Task: estimate the RPBE result for S diffusion along the Σ9 (221)[1-10] STGB in fcc Ag (remark: the same calculation in r2SCAN missed its lab check).
Answer: ΔE_seg (reference: most stable solute site in bulk Ag, negative = segregation favored) -0.35 eV